We ran DFT-LDA on the ordered Zr0.5Ti0.5Si(100) surface (Pmn21) (slab thickness = 7.5 Å) (remark: doubtful: it includes the strain energy of another functional's geometry) and found that its E_surf is 2.16 J/m².
When the δ′-NNb(10-10) surface (P63/mmc) (slab thickness = 5.2 Å) is calculated with DFT (PBE), the E_vac − EF is 3.53 eV. Measurements on NNb (phase not stated) find a work function of 3.92 eV.
When a Se_{S}^{×} center (site 1 of 4) in MoS4Se2W2 (Cm) (calculated in a cell of 27 atoms) is calculated with PBE+D3(BJ), the calculated widest gap in the density of states around EF is 0.806 eV and the calculated occupied-unoccupied gap is 0.806 eV.
We ran r2SCAN+D3(BJ) on an ultrathin sheet of NaO4TiW (P3m1) (thickness of 2 layers) (remark: doubtful) and found that its E_vac − EF is 6.79 eV.